1. BiPd2O4 (P-1), electrons: HSE06 + SOC highest power factor over relaxation time (300 K) 12 ×10¹⁰ W/(m K² s), highest power factor over relaxation time (600 K) 27 ×10¹⁰ W/(m K² s), highest power factor over relaxation time (900 K) 34 ×10¹⁰ W/(m K² s)
2. ordered AlSb₀.₅As₀.₅ (I4̄2d), hole transport: HSE06 + SOC highest power factor over relaxation time (with a coefficient of at least 100 microvolt per K, 300 K) 6.8 ×10¹⁰ W/(m K² s), highest power factor over relaxation time (with a coefficient of at least 100 microvolt per K, 600 K) 25 ×10¹⁰ W/(m K² s)
3. double perovskite Sr₂CaUO₆, hole transport: HSE06 + SOC highest power factor over relaxation time (300 K) 8.9 ×10¹⁰ W/(m K² s), highest power factor over relaxation time (600 K) 10 ×10¹⁰ W/(m K² s), highest power factor over relaxation time (900 K) 10 ×10¹⁰ W/(m K² s)
4. CdSiSb₂ (I4̄2d), hole transport: HSE06 + SOC highest power factor over relaxation time (with a coefficient of at least 100 microvolt per K, 300 K) 3.2 ×10¹⁰ W/(m K² s), highest power factor over relaxation time (with a coefficient of at least 100 microvolt per K, 600 K) 16 ×10¹⁰ W/(m K² s)
5. aluminum iodate (P6₃), hole transport: HSE06 + SOC (remark: The holes are so heavy that they may hop rather than move in bands, which the calculation assumes) highest power factor over relaxation time (300 K) 6.7 ×10¹⁰ W/(m K² s), highest power factor over relaxation time (600 K) 6.5 ×10¹⁰ W/(m K² s), highest power factor over relaxation time (900 K) 7.9 ×10¹⁰ W/(m K² s)
6. Ta3S5 (P1), holes: HSE06 + SOC highest power factor over relaxation time (300 K) 3.4 ×10¹⁰ W/(m K² s), highest power factor over relaxation time (600 K) 10 ×10¹⁰ W/(m K² s), highest power factor over relaxation time (900 K) 18 ×10¹⁰ W/(m K² s)
7. LiN3·H2O (P63/mcm), holes: r2SCAN + SOC highest power factor over relaxation time (300 K) 5.8 ×10¹⁰ W/(m K² s), highest power factor over relaxation time (600 K) 10 ×10¹⁰ W/(m K² s), highest power factor over relaxation time (900 K) 14 ×10¹⁰ W/(m K² s)
8. CdZnSeS (R3m), hole transport: r2SCAN + SOC (remark: The undoped crystal's own electrons and holes change the coefficient by 10 μV/K or more up to 10¹⁸ per cm³ at 900 K, and the second set's often at heavier doping and lower temperature too. Those values hang on the gap, and on giving electrons and holes the same relaxation time. r2SCAN usually makes a gap too narrow. HSE06 gives these bands a gap of 1.49 eV) highest power factor over relaxation time (300 K) 5.1 ×10¹⁰ W/(m K² s), highest power factor over relaxation time (600 K) 18 ×10¹⁰ W/(m K² s), highest power factor over relaxation time (900 K) 34 ×10¹⁰ W/(m K² s)
9. LiC₅H₃O₂N₄·2H₂O (P1), electrons in the conduction band: HSE06 + SOC highest power factor over relaxation time (300 K) 6.8 ×10¹⁰ W/(m K² s), highest power factor over relaxation time (600 K) 12 ×10¹⁰ W/(m K² s), highest power factor over relaxation time (900 K) 14 ×10¹⁰ W/(m K² s)
10. Ag₂TeSe₂S (Cc), hole transport: r2SCAN + SOC (remark: The undoped crystal's own electrons and holes change the coefficient by 10 μV/K or more up to 10¹⁸ per cm³ at 600 K and up to 10¹⁹ at 900 K, and the second set's often at heavier doping and lower temperature too. Those values hang on the gap, and on giving electrons and holes the same relaxation time. r2SCAN usually makes a gap too narrow. HSE06 gives these bands a gap of 1.24 eV) highest power factor over relaxation time (300 K) 12 ×10¹⁰ W/(m K² s), highest power factor over relaxation time (600 K) 29 ×10¹⁰ W/(m K² s), highest power factor over relaxation time (900 K) 40 ×10¹⁰ W/(m K² s)
11. YCu₄In (F4̄3m), electrons in the conduction band: r2SCAN + SOC (remark: The undoped crystal's own electrons and holes change the coefficient by 10 μV/K or more up to 10²⁰ per cm³ at 300 K, up to 10²⁰ at 600 K and up to 10²⁰ at 900 K, and the second set's often at heavier doping and lower temperature too. Those values, of which some even have their sign reversed, hang on the overlap, and on giving electrons and holes the same relaxation time. r2SCAN can close a real gap. HSE06 gives these bands no gap) highest power factor over relaxation time (300 K) 8.7 ×10¹⁰ W/(m K² s), highest power factor over relaxation time (600 K) 30 ×10¹⁰ W/(m K² s), highest power factor over relaxation time (900 K) 57 ×10¹⁰ W/(m K² s)
12. SrSiN₂ (P2₁/c), hole transport: HSE06 + SOC highest power factor over relaxation time (300 K) 11 ×10¹⁰ W/(m K² s), highest power factor over relaxation time (600 K) 29 ×10¹⁰ W/(m K² s), highest power factor over relaxation time (900 K) 43 ×10¹⁰ W/(m K² s)